Calculated properties

AgInSeTe (space group I2_12_12_1) (-2.4% biaxial strain in (001), no Poisson relaxation) was studied in PET-OMAD-S (machine-learned potential), where its E(ε) − E(0) equals 11.22 meV/atom and its mean in-plane stress σ_∥ (positive = tensile) equals -2.634 GPa.

InGaAlN3 (space group P3m1) (+3.6% uniaxial strain along [0001], other dimensions held) was studied in PBEsol, where its E(ε) − E(0) equals 16.05 meV/atom and its uniaxial stress (tension positive) equals 11.55 GPa.

Within MACE-MPA-0 (machine-learned potential), Zn2Al3 (space group C2/m) (biaxial ε_∥ = -1%, (100) plane) is found to have an E(ε) − E(0) of 0.454 meV/atom and a mean in-plane stress σ_∥ (positive = tensile) of -0.441 GPa.

Within PBE, AuCuSn8 (space group C222) (uniaxial strain ε = -0.8% along [010]) is found to have an E(ε) − E(0) of 0.217 meV/atom and a uniaxial stress (tension positive) of -0.326 GPa.

Within GFN1-xTB (tight binding), Ge5Si3 (space group P3m1) (uniaxial strain ε = -3.6% along [0001]) is found to have an E(ε) − E(0) of 11.87 meV/atom and a uniaxial stress (tension positive) of -4.539 GPa.

wurtzite SiC (biaxial ε_∥ = +1.5%, (10-10) plane) was studied in PBEsol+D3(BJ), where its E(ε) − E(0) equals 7.281 meV/atom and its mean in-plane stress σ_∥ (positive = tensile) equals 8.107 GPa.

GaAlO3 (space group R32) (biaxial ε_∥ = +1.5%, (0001) plane) was studied in PET-OMAD-S (machine-learned potential), where its E(ε) − E(0) equals 6.099 meV/atom and its mean in-plane stress σ_∥ (positive = tensile) equals 7.013 GPa.

Al2NP (space group P3m1) (biaxial ε_∥ = -1%, (0001) plane) was studied in r2SCAN, where its E(ε) − E(0) equals 2.546 meV/atom and its mean in-plane stress σ_∥ (positive = tensile) equals -2.675 GPa.

Within rigid-ion Morse (force field), MgZnO2 (space group P3m1) (biaxial ε_∥ = +1.5%, (11-20) plane) is found to have an E(ε) − E(0) of 2.399 meV/atom and a mean in-plane stress σ_∥ (positive = tensile) of 2.243 GPa.

WMo3Te8 (space group Imm2) (biaxial ε_∥ = -1.6%, (010) plane) was studied in rVV10, where its E(ε) − E(0) equals 6.017 meV/atom and its mean in-plane stress σ_∥ (positive = tensile) equals -2.306 GPa.

Ta3NbC4 (space group Pmmm) (uniaxial strain ε = +1.5% along [001]) was studied in PBE, where its E(ε) − E(0) equals 3.460 meV/atom and its uniaxial stress (tension positive) equals 7.134 GPa.

NiAs-type MoN (space group P63/mmc) (+2.25% uniaxial strain along [0001], other dimensions held) was studied in PBEsol (remark: doubtful), where its E(ε) − E(0) equals 11.59 meV/atom.

CaPdF6 (space group R-3) (-1% biaxial strain in the (0001) plane) was studied in PBEsol, where its E(ε) − E(0) equals 0.643 meV/atom and its mean in-plane stress σ_∥ (positive = tensile) equals -0.212 GPa.

NbTi3C4 (space group Pmmm) (+2.4% biaxial strain in (001), no Poisson relaxation) was studied in PET-OMAD-S (machine-learned potential), where its E(ε) − E(0) equals 20.20 meV/atom and its mean in-plane stress σ_∥ (positive = tensile) equals 12.60 GPa.

Ge2SbAlTe5 (space group P3m1) (biaxial ε_∥ = -1%, (0001) plane) was studied in LDA, where its E(ε) − E(0) equals 1.644 meV/atom and its mean in-plane stress σ_∥ (positive = tensile) equals -0.978 GPa.

KNbO3 (space group Pm-3m) (uniaxial strain ε = -2.4% along [111]) was studied in PBE, where its E(ε) − E(0) equals 5.840 meV/atom and its uniaxial stress (tension positive) equals -5.892 GPa.

Zn2SeTe (space group P3m1) (+3% shear strain between [11-20] and [1-100]) was studied in LDA (remark: doubtful: it includes the strain energy of another functional's geometry), where its E(ε) − E(0) equals 1.717 meV/atom.

Within MACE-MPA-0 (machine-learned potential), In5Al2P2As5 (space group R3m) (-1% uniaxial strain along [0001]) is found to have an E(ε) − E(0) of 0.792 meV/atom and a uniaxial stress (tension positive) of -0.944 GPa.

Al2PAs (space group P-4m2) ([100]–[001] shear strain: +1.8%) was studied in PET-MAD-S 1.6 (machine-learned potential), where its E(ε) − E(0) equals 1.338 meV/atom and its shear stress equals 1.061 GPa.

Fe2CoNi (space group P2/m) (uniaxial strain ε = -1% along [010]) was studied in PET-OMat-S (machine-learned potential), where its E(ε) − E(0) equals 0.412 meV/atom and its uniaxial stress (tension positive) equals -1.149 GPa.

SnGe2Te3 (space group P-3m1) (biaxial ε_∥ = -1%, (0001) plane) was studied in PET-OMat-S (machine-learned potential), where its E(ε) − E(0) equals 1.085 meV/atom and its mean in-plane stress σ_∥ (positive = tensile) equals -0.602 GPa.

YScSi2O7 (space group C2) (biaxial ε_∥ = +3%, (010) plane) was studied in PBE, where its E(ε) − E(0) equals 16.91 meV/atom and its mean in-plane stress σ_∥ (positive = tensile) equals 7.219 GPa.

Ti4TaGa4Al (space group C2/m) (-1% uniaxial strain along [001]) was studied in SevenNet-l3i5 (machine-learned potential), where its E(ε) − E(0) equals 0.312 meV/atom and its uniaxial stress (tension positive) equals -0.646 GPa.

Fe3NiB4 (space group Cm) (uniaxial strain ε = -0.5% along [100]) was studied in MACE-MPA-0 (machine-learned potential), where its E(ε) − E(0) equals 0.131 meV/atom and its uniaxial stress (tension positive) equals -1.067 GPa.